r2SCAN gives CoAlSi [Cmce] a density of 4.78 g/cm³, an energy above competing phases of 87 meV/atom, a cohesive energy of 4.67 eV/atom and a states at Fermi level of 0.13 per eV per atom.
r2SCAN+rVV10 predicts that monoclinic GeC3P [C2/m, monoclinic] has a density of 2.95 g/cm³, an energy above competing phases of 219 meV/atom, a cohesive energy of 5.94 eV/atom and a states at Fermi level of 0.01 per eV per atom.
optB86b-vdW predicts that monoclinic TlAgS [P2_1/m, monoclinic] has a density of 7.63 g/cm³ and an energy above competing phases of 34 meV/atom.
r2SCAN+rVV10 gives monoclinic BaBiTeS2 [P2_1/m, monoclinic] a density of 6.01 g/cm³, an energy above competing phases of 38 meV/atom and a states at Fermi level of 0.18 per eV per atom.
r2SCAN predicts that monoclinic Sr3Pt17Au5 [C2/m, monoclinic] has a density of 16.28 g/cm³, an energy above competing phases of 44 meV/atom, a cohesive energy of 5.15 eV/atom and a states at Fermi level of 0.74 per eV per atom.
r2SCAN predicts that trigonal Fe5InO9 [P321, trigonal] has a density of 5.69 g/cm³, an energy above competing phases of 46 meV/atom and a cohesive energy of 5.09 eV/atom.
Measurements on SnS2 (P-3m1) find a cohesive energy of 3.49 eV per atom (heats of formation). Measurements on SnS2 (hexagonal, P-3m1) find a density of 4.51 g/cm³. r2SCAN predicts that tetragonal SnS2 [I-42d, tetragonal] has a density of 3.50 g/cm³ and a cohesive energy of 3.47 eV/atom.
r2SCAN predicts that tetragonal LiPb2NbO5 [P4mm, tetragonal] has a density of 7.08 g/cm³, an energy above competing phases of 66 meV/atom and a cohesive energy of 5.13 eV/atom.
r2SCAN+rVV10 predicts that tetragonal Mg2RhH5 [P4/nmm, tetragonal] has a density of 3.68 g/cm³, an energy above competing phases of -45 meV/atom and a cohesive energy of 3.03 eV/atom.
r2SCAN+rVV10 predicts that orthorhombic KCuI4 [Cmcm, orthorhombic] has a density of 4.54 g/cm³, an energy above competing phases of 81 meV/atom and a cohesive energy of 2.39 eV/atom.
r2SCAN+U gives CrAsO4 [Cmcm] a density of 4.75 g/cm³ and an energy above competing phases of -44 meV/atom.
optB86b-vdW predicts that tetragonal K2MgSbI [P4/nmm, tetragonal] has a density of 3.24 g/cm³ and an energy above competing phases of 21 meV/atom.
r2SCAN+rVV10 gives tetragonal Li3Mn4AgBi4 [P-4m2, tetragonal] a density of 7.09 g/cm³ and a cohesive energy of 2.86 eV/atom.
r2SCAN+U gives orthorhombic Mo2O3 [Fddd, orthorhombic] a density of 6.15 g/cm³.
r2SCAN predicts that ilmenite-type CoMnO3 has a density of 5.68 g/cm³, an energy above competing phases of -7 meV/atom and a cohesive energy of 5.03 eV/atom.
r2SCAN+rVV10 predicts that monoclinic Sc2ICl2 [C2/m, monoclinic] has a density of 3.71 g/cm³, an energy above competing phases of 42 meV/atom and a cohesive energy of 4.23 eV/atom.
HSE06 gives cubic antiperovskite Ba3SnO a density of 5.57 g/cm³ and an energy above competing phases of -52 meV/atom.
r2SCAN predicts that hexagonal LaPdAs [P6_3/mmc, hexagonal] has a density of 7.90 g/cm³, a cohesive energy of 5.03 eV/atom and a states at Fermi level of 0.13 per eV per atom.
r2SCAN gives TaBeB [P63/mmc] a density of 11.26 g/cm³, a cohesive energy of 6.69 eV/atom and a states at Fermi level of 0.08 per eV per atom.
r2SCAN predicts that hexagonal LaAuAs [P6_3/mmc, hexagonal] has a density of 9.43 g/cm³, an energy above competing phases of 75 meV/atom, a cohesive energy of 4.56 eV/atom and a states at Fermi level of 0.09 per eV per atom.
r2SCAN+U gives orthorhombic Na2MnO4 [Fddd, orthorhombic] a density of 2.89 g/cm³ and an energy above competing phases of 57 meV/atom.
r2SCAN+rVV10 predicts that tetragonal Cs2PbBr4Cl2 [I4/mmm, tetragonal] has a density of 4.67 g/cm³ and a cohesive energy of 2.90 eV/atom.
r2SCAN gives orthorhombic La3Mn2N5 [Immm, orthorhombic] a density of 6.78 g/cm³, a cohesive energy of 5.41 eV/atom and a states at Fermi level of 0.18 per eV per atom.
r2SCAN gives tetragonal Sr2CoTiO6 [P4/mbm, tetragonal] a density of 5.52 g/cm³ and a cohesive energy of 5.69 eV/atom.
r2SCAN gives monoclinic KTaSe3 [P2_1, monoclinic] a density of 5.32 g/cm³, an energy above competing phases of -18 meV/atom and a cohesive energy of 4.39 eV/atom.
r2SCAN+rVV10 gives orthorhombic Cs2LiBi [Cmcm, orthorhombic] a density of 4.49 g/cm³, an energy above competing phases of 2 meV/atom and a cohesive energy of 2.01 eV/atom.
Experiment gives CeFeO3 (Pnma) a density of 6.827 g/cm³ (perovskite, from unit-cell volume). r2SCAN gives CeFeO3 [Pnma] a density of 6.80 g/cm³, an energy above competing phases of 38 meV/atom and a cohesive energy of 6.20 eV/atom.
When TiV2O5 (C2/c) is measured, the density is 4.536 g/cm³ (berdesinskiite, from X-ray cell). r2SCAN predicts that berdesinskiite (TiV2O5) has a density of 4.60 g/cm³, an energy above competing phases of 17 meV/atom and a cohesive energy of 6.42 eV/atom.
r2SCAN gives orthorhombic Co3Be2P [P2_12_12_1, orthorhombic] (NM calculation) a density of 6.76 g/cm³, a cohesive energy of 4.46 eV/atom and a states at Fermi level of 0.548 per eV per atom.
r2SCAN+U gives rhombohedral Al3MoO6 [R32, rhombohedral] a density of 4.89 g/cm³ and an energy above competing phases of 24 meV/atom.
r2SCAN gives monoclinic Sr3Al2P4 [C2/c, monoclinic] a density of 3.26 g/cm³, an energy above competing phases of -48 meV/atom and a cohesive energy of 4.09 eV/atom.
r2SCAN+U gives monoclinic Na2UTcO6 [P2_1/c, monoclinic] a density of 6.37 g/cm³ and an energy above competing phases of 16 meV/atom.